r2SCAN+D4 run on Cs2KOI (space group P4/mmm) finished: heat of formation = -1.5 eV atom⁻¹
r2SCAN+rVV10 run on ScIn3Bi2O4 (space group Amm2) finished: heat of formation = -1.5 eV atom⁻¹
PBEsol run on YCuP2 (space group I-4m2) finished: heat of formation = -0.9 eV atom⁻¹
r2SCAN run on In4GaAsP4 (space group R3m) finished: heat of formation = -0.4 eV atom⁻¹